{"formula": "unpassivated germanium (100) in the p(2×2) tilted-dimer structure", "case": "surface Ge atom (bonded to 3 Ge, and to I of the adsorbate; 0.5 Å below the adsorbate-free surface's top heavy atom) beside reacted HI (split into I (on Ge) and H (on Ge)), surface coverage 0.78 nm⁻²", "xc": "r²SCAN ΔSCF on r²SCAN+rVV10 geometries", "remark": "its lab check passed, but had no case like this; a 3p hole stands in for the 3d one; other products may be lower", "core-level Ge 3d5/2 binding energy (from the vacuum level of the adsorbate-free surface, calibrated to one measured line) [eV]": 34.10, "core-level Ge 3d5/2 binding-energy shift (relative to the substrate's own line) [eV]": 0.30, "initial-state part of the Ge 3d5/2 shift (relative to the substrate's own line) [eV]": 0.17, "final-state (screening) part of the Ge 3d5/2 shift (relative to the substrate's own line) [eV]": 0.13}